First-principles data

wurtzite AlN, O_N-S_N associate, charge +1, spin 1/2, about C1 symmetry, nucleus: Al with 3 N at 1.88 to 1.91 Å and 1 O at 2.04 Å, 2.69 Å from the atom with the most spin
functional: HSE06
remark: this charge is never the stable one; the isotropic part lacks core polarization
aluminum-27 A-tensor principal value closest to zero: 99.0 MHz
intermediate-magnitude principal component of A(²⁷Al): 99.7 MHz
largest-magnitude principal value of the ²⁷Al hyperfine tensor: 148 MHz